TaI5 + CH3 → TaI4 + CH3I (abstraction, gas phase); ωB97X-D3(BJ); activation entropy at 298 K and 1 bar (from separated reactants, doublet path): -121.5 J/(mol K); zero-point contribution to the activation enthalpy (from separated reactants, doublet path): 8.0 kJ/mol